First-principles data

C54 TiSi2 [#70], +1.6% biaxial strain in the (100) plane by PBEsol => electronic DOS in a window of about ±0.2 eV centered on the Fermi energy 0.381 states/eV per atom, Drude plasma energy ħω_p averaged over directions 5.067 eV, directionally averaged resistivity–mean free path product 12.19 10⁻¹⁶ Ω m², strain-induced change in total energy 8.275 meV per atom, average in-plane stress (σxx + σyy)/2 (tensile > 0) 5.758 GPa; vs lab value: unstrained TiSi2 (Fddd): plasma energy 4.2 eV (optical)
PdAuAgIn [#119], -1.2% biaxial strain in the (100) plane by TM => V/N 16.9 Å³/atom
Fe3GaSi2 [P6/mmm], +1.6% biaxial strain in the (0001) plane, other dimensions held by PBEsol => total magnetic moment per atom 0.00 μB per atom
B12SiC [#160] by LDA (remark: doubtful: it includes the strain energy of another functional's geometry) => excess enthalpy over a mechanical mixture of R-3m B6C and R-3m B6Si -21.91 meV per atom
MoSiGe [#153] by MS0 (remark: doubtful: the gap is so narrow that the bands may be inverted) => effective mass of electrons 0.47 m_0
TaVWSi6 [#42] by HSE12s => electronic DOS in a window of about ±0.2 eV centered on the Fermi energy 0.247 states/eV per atom
Y3PdAl5 [#189] by LDA (VWN) => calculated band gap 0.00 eV
Na2CaSnCl6 [#146] by HSE06 => V/N 27.6 Å³/atom
Ti4AlC2As [#187] by HSE06 => electronic DOS in a window of about ±0.2 eV centered on the Fermi energy 0.423 states/eV per atom
TaW2N3 [#123] by HSE06 => elastic stiffness coefficient c33 784.9 GPa, elastic stiffness coefficient c44 188.2 GPa, νH 0.241, polycrystalline longitudinal elastic wave velocity vl 6.914 km s⁻¹, aggregate shear-wave velocity VS 4.041 km s⁻¹, elastic Debye temperature θD 587.5 K
ordered Cu3In0.5Al0.5 [#187] by rMS-RPBEl => calculated band gap 0.00 eV
KHg2AlS4 [#23] by RS-DDH => calculated band gap 3.00 eV
GaCoF6 [#148] by r2SCAN => D_calc 4.324 g/cm3, unit cell dimension a 4.946 Å
AgZnSn [#216] by PET-OMAD-S (machine-learned potential) => shear modulus (VRH average) 10.78 GPa, Hill Young's modulus EH 30.81 GPa, elastic stiffness coefficient c11 79.45 GPa, elastic stiffness coefficient c12 68.47 GPa, elastic stiffness coefficient c44 16.89 GPa, νH 0.429
Ti3Ir2NiSi3 [#189] by MACE-MPA-0 (machine-learned potential) => elastic stiffness coefficient c44 82.64 GPa, νH 0.317, polycrystalline longitudinal elastic wave velocity vl 5.539 km s⁻¹, aggregate shear-wave velocity VS 2.868 km s⁻¹, elastic Debye temperature θD 396.7 K
ordered SrZn0.5Cd1.5AlSi [#5] by PBEsol => electronic DOS in a window of about ±0.4 eV centered on the Fermi energy 0.245 states/eV per atom
SrH4O2Cl2 [C2/m] by PBEsol => low-frequency dielectric constant 4.7
NbSe2 [#12] by rVV10 => electronic DOS in a window of about ±0.4 eV centered on the Fermi energy 0.577 states/eV per atom, Γ-point frequency of the computational cell's topmost phonon branch 288.5 cm^-1
K2ZnGeCl6 [#146], +1.5% biaxial strain in the (10-10) plane by PBEsol => frequency of the lowest Γ-point optical mode (negative values denote imaginary frequencies) 33.02 cm^-1
Ti3P4 [#62] by r2SCAN+SOC => electronic DOS in a window of about ±0.4 eV centered on the Fermi energy 0.423 states/eV per atom
Ag2HgPbS2Te2 [#42] by PET-OMAD-S (machine-learned potential) (remark: without LO-TO splitting) => highest phonon wavenumber at q = 0 (without LO–TO splitting) 250 cm^-1
PtSBr2 [P21/m], -1% biaxial strain in the (100) plane by rVV10 => V/N 25.2 Å³/atom
ZrAu2Zn [#225] by LDA => electronic DOS in a window of about ±0.2 eV centered on the Fermi energy 0.371 states/eV per atom, mean Fermi speed 7.040 10⁵ m/s
Mo2VRh [#123] by PBEsol (remark: without LO-TO splitting) => highest phonon wavenumber at q = 0 (without LO–TO splitting) 270 cm^-1
W3V [#65] by r2SCAN-L => electronic DOS in a window of about ±0.2 eV centered on the Fermi energy 0.492 states/eV per atom, mean Fermi speed 5.805 10⁵ m/s
LiAgZnBr4 [I-4] by TM => mh* (harmonic average over directions) 0.987 m_0
MgNi2Ga [#123] by PBEsol => electronic DOS in a window of about ±0.2 eV centered on the Fermi energy 0.555 states/eV per atom, mean Fermi speed 4.902 10⁵ m/s, shear modulus (VRH average) 44.75 GPa, Hill Young's modulus EH 119.5 GPa, elastic stiffness coefficient c11 146.2 GPa, elastic stiffness coefficient c12 116.2 GPa
CrNbHfN3 [Imm2] by HSE06 => calculated band gap 0.00 eV
NbPt3 [I4/mmm] by r2SCAN => 300 K lattice-scattering resistivity in the basal plane 17.18 μΩ-cm, ρph(300 K) along c 15.00 μΩ-cm, λep 0.316, electronic mean free path at T = 300 K 8.601 nm
MgZn5S4Se2 [P3m1], -1% biaxial strain in the (0001) plane by r2SCAN => strain-induced change in total energy 1.868 meV per atom, average in-plane stress (σxx + σyy)/2 (tensile > 0) -1.440 GPa
VTaGe4 [#12] by r2SCAN+SOC => V/N 15.3 Å³/atom
Zn2SnPbSb4 [#82], at 1.5 GPa by r2SCAN => volume change -3.053 %